Compound, Symmetry, Theory, Result
monoclinic Ag1 Ge1 Na1 S3, "P2_1, No. 4", DFT-r2SCAN, average distance from Ag to its 4 nearest neighbors 2.560 Å; average distance from Na to its 4 nearest neighbors 2.774 Å
orthorhombic Ag1 Cu1 Ga4 Li2 S8, "Amm2, No. 38", DFT-PBEsol, average distance from Ag to its 4 nearest neighbors 2.463 Å